CaNiIn4 (space group Cmcm)
functional: the RPA on formation and cohesion (on r2SCAN's orbitals)
cohesive energy by the RPA: 2.93 eV per atom